First-principles data

HSE06 predicts that a Re substitutional on Mo (ReMo) in 2H-MoTe2 [P63/mmc] has a distance from the Re atom to its nearest neighbour, Te (charge -1) of 2.61 Å and a displacement of the Re atom from the lattice site (charge -1) of 0.31 Å.